First-principles data

According to PBEsol, orthorhombic Co4AlInGaGe in Pmm2, orthorhombic has an electronic DOS in a window of about ±0.4 eV centered on the Fermi energy of 0.588 states/eV per atom, a spin polarisation in the vicinity of the Fermi level of 7.91 %, a Voigt–Reuss–Hill shear modulus of 76.98 GPa, a VRH Young's modulus of 201.3 GPa, a maximum phonon frequency at Γ (simulation cell) of 320.8 1/cm and a maximum local spin moment of 0.602 μB. At the r2SCAN-L level, orthorhombic CrAu5 in Cmmm, orthorhombic (-1.5% biaxial strain parallel to (001)) shows an electronic DOS in a window of about ±0.4 eV centered on the Fermi energy of 0.352 states/eV per atom and a maximum local spin moment of 3.800 μB. At the mBEEF level, trigonal NbW3Se7Te in P3m1, trigonal shows an electronic DOS in a window of about ±0.4 eV centered on the Fermi energy of 0.282 states/eV per atom. At the r2SCAN level, monoclinic Co3IrGe4 in Pm, monoclinic shows an electronic DOS in a window of about ±0.4 eV centered on the Fermi energy of 0.613 states/eV per atom, a maximum phonon frequency at Γ (simulation cell) of 301.8 1/cm and a mixing energy relative to CoGe and IrGe in the Pnma structure of 2.926 meV/atom. At the PBEsol level, rhombohedral Ba8Ni3Pt in R-3m, rhombohedral shows an electronic DOS in a window of about ±0.4 eV centered on the Fermi energy of 0.629 states/eV per atom, a Voigt–Reuss–Hill shear modulus of 6.90 GPa, a VRH Young's modulus of 17.76 GPa, a C11 of 32.33 GPa, a C12 of 11.71 GPa and a C13 of 7.65 GPa. According to r2SCAN+rVV10, Pt4S2SeOTe4 in Cm has an electronic DOS in a window of about ±0.4 eV centered on the Fermi energy of 0.244 states/eV per atom, a maximum phonon frequency at Γ (simulation cell) of 338.7 1/cm and a mixing energy relative to Pt2SSeTe2 and Pt2SOTe2 in the P3m1 structure of 19.16 meV/atom. According to vdW-DF2, trigonal Ga2Al4N3As3 in P3m1, trigonal has an electronic DOS in a window of about ±0.4 eV centered on the Fermi energy of 0.097 states/eV per atom. According to PBEsol+SOC, FeRuPt2 in P4/mmm has an electronic DOS in a window of about ±0.4 eV centered on the Fermi energy of 1.151 states/eV per atom, a maximum local spin moment of 2.858 μB and a magnitude of the largest atomic orbital magnetic moment of 0.070 μB. According to PBEsol, orthorhombic Nb6MoW2Pt3 in Immm, orthorhombic (remark: doubtful: the cells may differ in a second way, such as a distortion that only some of them made, so their differences needn't come from the stated change) has an electronic DOS in a window of about ±0.4 eV centered on the Fermi energy of 1.004 states/eV per atom and a maximum phonon frequency at Γ (simulation cell) of 231.2 1/cm. According to PBEsol, CV2 in P-3m1 has an electronic DOS in a window of about ±0.4 eV centered on the Fermi energy of 0.625 states/eV per atom. According to vdW-DF-C09, tetragonal La5YAu4Zn2 in I4mm, tetragonal has an electronic DOS in a window of about ±0.4 eV centered on the Fermi energy of 0.907 states/eV per atom. At the PBEsol+SOC level, rhombohedral CaNi4O8 in R-3m, rhombohedral (under uniaxial strain of -0.5% in the [0001] direction) shows an electronic DOS in a window of about ±0.4 eV centered on the Fermi energy of 0.574 states/eV per atom, a maximum local spin moment of 1.302 μB and a magnitude of the largest atomic orbital magnetic moment of 0.099 μB. At the PBEsol level, Zr3Sc3Ru2Pd4 in I4/mmm shows an electronic DOS in a window of about ±0.4 eV centered on the Fermi energy of 0.682 states/eV per atom, a Voigt–Reuss–Hill shear modulus of 51.57 GPa, a VRH Young's modulus of 138.9 GPa, a C11 of 216.9 GPa, a C12 of 113.4 GPa and a C13 of 124.8 GPa. According to PBEsol+D3(BJ), hexagonal AlIn2As3 in P6_322, hexagonal has an electronic DOS in a window of about ±0.4 eV centered on the Fermi energy of 0.368 states/eV per atom and a mixing energy relative to AlAs and InAs in the P63/mmc structure of 55.93 meV/atom. At the PBEsol level, PbO2 in Pnma shows an electronic DOS in a window of about ±0.4 eV centered on the Fermi energy of 0.578 states/eV per atom. According to PBEsol, tetragonal HgSnBi2 in I-42d, tetragonal has an electronic DOS in a window of about ±0.4 eV centered on the Fermi energy of 0.227 states/eV per atom.